Crystal  Space group  System  Method  Remark  Substitution energy [eV]
MnNiZn$_6$  #123  substitutional cobalt on the nickel site, 1/4 substitution  r2SCAN meta-GGA  -  0.5
ordered Cs$_{1.5}$Rb$_{0.5}$S  #115  substitutional selenium on the sulfur site, 1/16 substitution  vdW-DF  doubtful: it includes the strain energy of another functional's geometry  0.0
BaTa4O6  P4/mmm  Zr substituting for Ba, 1 in 4  vdW-DF2  doubtful: it includes the strain energy of another functional's geometry  4.6
Al$_5$NiTi  #160  substitutional zirconium on the titanium site, 1/4 substitution  MACE-MPA-0 (machine-learned potential)  -  0.2
Cd$_5$MgS$_4$Te$_2$  #8  substitutional gold on the cadmium site (site 3 of 5), 1/15 substitution  r2SCAN meta-GGA  doubtful  1.9
WAl5  C2/c  Hf substituting for W, 1 in 6  HSE06 hybrid DFT  doubtful: it includes the strain energy of another functional's geometry  -0.4
rock-salt CTi  #225  substitutional ruthenium on the titanium site, 1/16 substitution  HSE06 hybrid DFT  -  3.8
Pd$_2$RuTa  #123  substitutional nickel on the ruthenium site, 1/8 substitution  MACE-MPA-0 (machine-learned potential)  -  0.0
Al$_2$As$_6$BGa$_3$  #1  substitutional mercury on the aluminum site (site 1 of 2), 1/4 substitution  r2SCAN meta-GGA  -  2.1
Co$_9$TiV$_2$  #123  substitutional molybdenum on the vanadium site, 1/8 substitution  mBEEF  doubtful: it includes the strain energy of another functional's geometry  0.7
LiNbO3-type O$_3$TiZn  -  substitutional nickel on the titanium site, 1/8 substitution  DFT (PBEsol)  -  7.9
β-NTa$_2$  -  substitutional sulfur on the nitrogen site (site 2 of 2), 1/9 substitution  optPBE-vdW  doubtful: it includes the strain energy of another functional's geometry  3.1
Cu2NiZnTe4  I-42m  Ag substituting for Cu, 1 in 8  BEEF-vdW  doubtful: it includes the strain energy of another functional's geometry  0.2
BaO$_3$Ti  #20  substitutional palladium on the titanium site (site 1 of 2), 1/6 substitution  SevenNet-0 (machine-learned potential)  -  8.5
wadsleyite (Mg2SiO4)  Imma  Na substituting for Mg (site 1 of 3), 1 in 8  DFT-LDA  doubtful: it includes the strain energy of another functional's geometry  4.7
Sr2Rh4ZnGa3  C222  Tl substituting for Ga (4-fold site), 1 in 9  vdW-DF2  doubtful: it includes the strain energy of another functional's geometry  1.3
ordered PbS$_{0.75}$Se$_{0.125}$Te$_{0.125}$  #10  substitutional tin on the lead site (site 3 of 4), 1/16 substitution  N12  doubtful: it includes the strain energy of another functional's geometry  0.2
Au$_3$TiZn$_2$  #123  substitutional magnesium on the zinc site, 1/8 substitution  r2SCAN meta-GGA  -  -0.7
YSc2Pd4In  R-3m  Gd substituting for Y, 1 in 4  MACE-MPA-0 (machine-learned potential)  -  0.2
S$_3$Sn$_2$  -  substitutional antimony on the sulfur site (2-fold site) in a sheet, 1/18 substitution  MACE-MPA-0 (machine-learned potential)  -  1.3
AlN$_2$Y  #115  substitutional germanium on the aluminum site, 1/8 substitution  r2SCAN meta-GGA  -  3.5
RuSn$_2$  #140  substitutional calcium on the tin site, 1/16 substitution  PET-OMat-S (machine-learned potential)  -  -0.4
TaNb2VN4  Pmm2  Pb substituting for Ta, 1 in 4  DFT (PBEsol)  -  7.6
ordered Ga$_{0.75}$Al$_{0.25}$P$_{0.5}$Sb$_{0.5}$  #160  substitutional zinc on the gallium site (site 1 of 3), 1/12 substitution  PET-OMAD-S (machine-learned potential)  -  0.2
AgCu$_2$I$_4$  #111  substitutional zinc on the copper site, 1/8 substitution  DFT (PBEsol)  -  -1.2
anti-ThCr2Si2-type BiLa$_2$O$_2$  -  substitutional sulfur on the oxygen site, 1/10 substitution  SevenNet-l3i5 (machine-learned potential)  -  3.6
CrIr$_6$Ru  #123  substitutional silver on the ruthenium site, 1/4 substitution  SevenNet-l3i5 (machine-learned potential)  -  1.5
SZr$_2$  #164  substitutional chlorine on the sulfur site, 1/9 substitution  MACE-MPA-0 (machine-learned potential)  -  1.4
VPd3  Pm-3m  Bi substituting for Pd, 1 in 24  HSE06 hybrid DFT  doubtful: it includes the strain energy of another functional's geometry  -2.5
CaY3Al8  R3m  Ga substituting for Al (site 3 of 4), 1 in 32  DFT-LDA  doubtful: it includes the strain energy of another functional's geometry  -0.2
NiSb$_2$Ti$_3$Zr$_3$  #157  substitutional vanadium on the titanium site, 1/9 substitution  r2SCAN meta-GGA  -  0.7
ordered Hg$_{0.25}$Zn$_{0.75}$S$_{0.625}$Se$_{0.375}$  #160  substitutional tellurium on the selenium site (site 1 of 3), 1/9 substitution  SOGGA  doubtful: it includes the strain energy of another functional's geometry  0.8